Calculated properties

According to r2SCAN, SnGeTe2 (#166) (biaxial ε_∥ = +1.6%, (0001) plane) has a computed bandgap energy of 0.2 eV.

At the revPBE level, gallium mononitride (GaN) (biaxial ε_∥ = +3.6%, (0001) plane) shows a computed bandgap energy of 1.4 eV. When unstrained GaN (hexagonal, P63mc) is measured, the band gap is 3.44 eV (298 K).

At the PBE+D3(BJ) level, TiSeS (#164) shows a computed bandgap energy of 0.0 eV.

At the PW91 level, Y2Sc2InN5 (I4mm) (+2% biaxial strain in the (001) plane, other dimensions held) shows a computed bandgap energy of 0.4 eV.

According to PBEsol, CoCu (P63/mmc) (+1% biaxial strain in the (0001) plane) has a computed bandgap energy of 0.0 eV.

At the GW (G₀W₀@PBE) level, TiNiSi (F-43m) (-2.4% biaxial strain in the (110) plane) shows a computed bandgap energy of 1.0 eV.

According to PBE, OsPSb (#31) (lattice parameters set to OsPAs values) has a computed bandgap energy of 0.3 eV.

At the GW (G₀W₀@PBE) level, HfZrSiO6 (P3m1) shows a computed bandgap energy of 3.7 eV.

According to B3LYP+D3(BJ)-ATM, ScBa2NbO6 (#123) (biaxial ε_∥ = +4.5%, (001) plane) has a computed bandgap energy of 2.1 eV.

At the HSEsol level, InGe2BiSe5 (#156) shows a computed bandgap energy of 0.0 eV.

According to PBEsol, Ca2NbSnO6 (I4/m) (at 2.5 GPa) has a computed bandgap energy of 0.0 eV.

At the PBE level, In2GaAlS6 (#146) shows a computed bandgap energy of 0.7 eV.